compound; symmetry; system; functional; remark; result
Si2Cl6 adsorbed on the clean, buckled-dimer Ge(100)-p(2×2) surface; -; coverage 0.78 per nm², reacted: split into Si2Cl5 (on Ge) and Cl (on Ge), 1 Si-Cl bond opened; RPBE-D3//r2SCAN+rVV10; "the same calculation in r2SCAN+rVV10 missed its lab check; other products may be lower"; reactive adsorption energy from the gas (negative if exothermic) -1.64 eV
clean monoclinic ZrO2(-111) surface; -; "Si atom (in Cl4Si2; bonded to 2 Cl and Si, and to O of the surface; one of 2 alike) of reacted Si2Cl6 (split into Cl4Si2 (on O and Zr) and 2 × Cl (on Zr)), 0.75 nm⁻² coverage"; HSE06 ΔSCF on r2SCAN+rVV10 geometries; "its lab check passed, but had no case like this; other products may be lower"; core-level Si 2p3/2 binding energy (from the vacuum level of the adsorbate-free surface, calibrated to one measured line) 107.96 eV
Ag; Fm-3m; Ir_Ag at the (111) intrinsic stacking fault; r2SCAN (VASP); -; "Bader charge of Ir (on the site nearest the fault plane) -0.5 e; shortest Ir-Ag distance (on the site nearest the fault plane) 2.864 Å; displacement of Ir off its site (on the site nearest the fault plane) 0.01 Å; Bader charge of Ir (far from the fault) -0.5 e; shortest Ir-Ag distance (far from the fault) 2.864 Å; displacement of Ir off its site (far from the fault) 0.00 Å"
the gas-phase ligand exchange TiI4 + SiH2Cl2 → TiHI3 + SiHCl2I; -; -; transition-state theory with Eckart tunneling on ωB97M-V//ωB97X-D3(BJ); not checked against measurements; "log10 of the rate constant in cm³ molecule⁻¹ s⁻¹ (100 °C, high-pressure limit) -30.9; log10 of the rate constant in cm³ molecule⁻¹ s⁻¹ (200 °C, high-pressure limit) -27.5; log10 of the rate constant in cm³ molecule⁻¹ s⁻¹ (300 °C, high-pressure limit) -25.2; log10 of the rate constant in cm³ molecule⁻¹ s⁻¹ (400 °C, high-pressure limit) -23.6"
Ru(0001) (clean surface); -; "reaction [C2H2N3]H* + Ru(EtCp)2 → [C2H2N3]Ru(EtCp)* + EtCpH (Ru(EtCp)2 = bis(ethylcyclopentadienyl)ruthenium) at a full inhibitor layer of 1,2,4-triazole (bound by triazole → C2H3N3*; 3.8 per nm²), less one molecule per cell,, slab cell with a surface area of 1.57 nm²"; r2SCAN+rVV10; not checked against measurements; reaction energy (from the separated reactants to the adsorbed products) 0.01 eV
rutile GeO2; P4_2/mnm; interstitial As atom; HSE06 hybrid DFT; -; "distance from the As atom to its nearest neighbour, O (charge +3) 1.73 Å; distance from the As atom to its nearest neighbour, O (charge +1) 1.88 Å"
NiAl; Pm-3m; freestanding 1.21-nm-thick (110)-oriented thin film, 6 layers of atoms, upper face decorated with ordered fluorine adatoms (8.6 nm⁻²), J ∥ [001], T = 300 K; RPBE on rescaled r2SCAN geometries; not checked against measurements; "ballistic conductance per width 13.8 G₀/nm; ballistic conductance per cross-sectional area 0.867 ×10¹⁵ S/m²; ratio to the bulk's ballistic conductance per area 0.898; ratio to the bulk's conductivity (at the same constant relaxation time) 0.586; ratio to the clean film's ballistic conductance (along the same crystal direction) 0.891"
dried a-SiO2 with strained, exposed Si atoms and 1.4 free OH groups per nm²; -; N atom (bonded to C and N) of intact adsorbed 1,2,4-triazole, 0.69 nm⁻² coverage; PBEsol ΔSCF on r2SCAN+rVV10 geometries; "not checked against measurements; one small patch, and a learned potential made the glass; the surface is metastable, as it has a lower form; less sure, as electrons probably drifted into a level that the hole pulls down"; core-level N 1s binding-energy shift (relative to N bonded to C and N in gaseous triazole) 1.38 eV